According to r2SCAN+rVV10, MnSnS3 (Pnma, No. 62) has a field gradient Vzz (Mn) of -1.43 ×10²¹ V/m², a field gradient's asymmetry (Mn) of 0.63, a quadrupole coupling size (Mn) of 11.4 MHz, a highest NQR line (Mn) of 3.21 MHz, a field gradient Vzz (Sn) of -12.4 ×10²¹ V/m² and a field gradient's asymmetry (Sn) of 0.58.